Calculated properties

We ran r2SCAN+rVV10 on an F atom (bonded to Sn; one of 4 alike) of gaseous tin tetrafluoride (SnF4) (molecule in isolation) and found that its bond length F-Sn is 1.88 Å.